Q: What does DFT-PBEsol give for InAlSe3 (No. 155) (remark: doubtful: the gap is so narrow that the bands may be crossed or inverted)?
A: The calculated band gap is 0.1 eV.